Simulation summary

* an O vacancy near the interface of orthorhombic Hf0.5Zr0.5O2(100) on amorphous Al2O3, 2.1 Å into the orthorhombic Hf0.5Zr0.5O2 from interface 1, total charge 0, reaction: among the atoms of the O vacancy + H2, a step that breaks Zr-H, Hf-H and Al-O and forms Zr-H, Hf-O and O-H: RPBE (remark: one path at one site in one model; not checked against measurements) IS energy referenced to the separated reactants, neutral site and gas-phase H$_{2}$ -0.29 eV
* bare GaAs(110), C atom (bonded to F and 2 C; one of 2 alike) of intact adsorbed hexafluorobutadiene, coverage 0.74 per nm²: PBEsol ΔSCF on r2SCAN+rVV10 geometries (remark: its lab check passed, but had no case like this; less sure, as electrons probably drifted into a level that the hole pulls down) C 1s BE (vs. E$_{vac}$ of the adsorbate-free surface, one-point calibration to experiment) 291.86 eV
* otherwise clean InAs(001)-β2(2×4), reaction H2(g) + Cl* → H* + HCl(g) (exchange with a surface group; the molecule's H atom bonds to the surface group's Cl atom, and the rest of the molecule stays on the surface) at a surface In atom at the trench's edge, a neighbouring As bears H, 2.96 nm² cell: HSE06-D3(BJ)//r2SCAN+rVV10 (remark: not checked against measurements) binding energy before reaction (negative if bound) -0.10 eV, E(separated products) − E(separated reactants) 1.21 eV, reaction energy excluding product desorption (separated reactants to adsorbed products) 0.86 eV, energy cost of desorbing the gaseous product from the surface 0.35 eV
* elementary step CO* → C* + O* on a TaSi$_{2}$(10$\bar{1}$2) slab with Si termination and 15.7 Si/nm² precoverage, supercell area of 1.53 nm²: rev-vdW-DF2 (remark: this method missed its lab check on clean surfaces' barriers; the layer has a lower arrangement that the search missed; the saddle has no imaginary mode on a rigid slab; the surface itself rearranges; the layer is metastable) transition-state energy relative to the gas-phase reactant -0.32 eV, transition-state destabilization relative to the clean surface, both energies referenced to the gas (positive = less stable) 0.08 eV
* excess Ir atom in non-crystalline GeSe, charge state +1, E$_{F}$ at midgap, averaged over the lowest-energy site of each cell: DD-PBE0 on r2SCAN geometries (remark: not checked against measurements; a learned potential made the glass) dissolution energy with respect to a free Ir atom -7.63 eV
* Ir(CH$_{2}$CHCH$_{2}$)$_{3}$* dissociation to Ir(CH$_{2}$CHCH$_{2}$)$_{2}$(CH$_{2}$CHCH)* + H* on O/Ir(111) with 7.4 O atoms/nm², supercell area of 1.61 nm²: RPBE//rev-vdW-DF2 (remark: the barrier may be too low, as DFT didn't follow the whole path; the clean surface was searched harder than the layer; it binds differently on the clean surface) transition-state destabilization relative to the clean surface, both energies referenced to the gas (positive = less stable) 0.40 eV
* amorphous Ru$_{35}$Zr$_{65}$ (a-Ru$_{35}$Zr$_{65}$), prepared by melt quenching, static atoms: r2SCAN + Kubo-Greenwood on PBEsol geometries (remark: this method missed its lab check on glasses; not fully relaxed; a learned potential made the glass) electrical resistivity in the T → 0 limit 152 uOhm cm
* AuAl2 in Fm-3m, Ca on Au's site, rich limits set by the pure elements or spontaneous vacancies, ignoring other compounds: r2SCAN (remark: not checked against measurements) solution energy of Ca under Au-rich conditions, relative to bulk Ca 3.61 eV, solution energy of Ca under Al-rich conditions, relative to bulk Ca 2.16 eV